Within GFN1-xTB (tight binding), NbWS4 in P-6m2 (+4.5% biaxial strain in the (0001) plane) is found to have a N(E) within ~0.2 eV of E_F of 0.817 states/eV per atom, a strain energy of 37.83 meV atom⁻¹ and a direction-averaged in-plane stress σ_ip (positive for tension) of 7.332 GPa.
Within LAK, AgCd2CCl in P4/mmm is found to have a harmonic average of the effective mass of holes over crystal directions of 0.489 m₀.
Within LDA, CuAu-I ordered Ga₀.₅In₀.₅As in P4̄m2 is found to have a frequency of the lowest Γ-point optical mode (negative values denote imaginary frequencies) of 55.88 cm-1.
Within LDA, PbSnCl₄ in R3̄m (-3.6% biaxial strain parallel to (112̄0), zero out-of-plane strain) is found to have a calculated minimum direct band gap of 2.911 eV.
Within PBE+U, Na₄V₇NiO₁₆ in Pm is found to have a maximum local spin moment of 1.880 Bohr magnetons.
Within GGA-PBE, Pb3Ge5 in P3m1 (on the lattice of Sn3Ge5) is found to have an average nearest-neighbor distance of 2.597 Å and a mean bond length between the Pb site and its 4 nearest neighbours of 2.793 Å.
Within GGA-PBE, cubic Laves phase lanthanum dialuminide in Fd3̄m (remark: doubtful: the k-mesh, or the interpolation on it, may be too coarse) is found to have a N(E) within ~0.2 eV of E_F of 0.646 states/eV per atom.
Within HSE, HgInGaTe₄ in Aem2 (remark: doubtful: it includes the strain energy of another functional's geometry) is found to have a relative energy vs. I4̄ ordering of 18.71 meV atom⁻¹.
Within vdW-DF-cx, Ir₂Cu₃Al₃ in C2/m is found to have a N(E) within ~0.2 eV of E_F of 0.326 states/eV per atom.
Within rev-vdW-DF2, SnPtSe₄ in P3̄m1 (ε_biax = +1.5% in the (0001) plane) is found to have a N(E) within ~0.2 eV of E_F of 0.220 states/eV per atom.
ordered Cd₀.₇₅Zn₀.₂₅S₀.₅Se₀.₅ in I4/mmm was studied in GGA-PBE, where its a equals 5.536 Å, its cell length c equals 11.11 Å, its ρ equals 6.090 g/cm3 and its average nearest-neighbor distance equals 2.692 Å.
Within GGA-PBE, ordered Si₀.₅Sn₀.₅ in Cm (+0.75% strain applied along the [010] axis) is found to have a N(E) within ~0.2 eV of E_F of 0.066 states/eV per atom, a strain energy of 0.371 meV atom⁻¹ and a uniaxial stress (+ tensile, − compressive) of 0.672 GPa.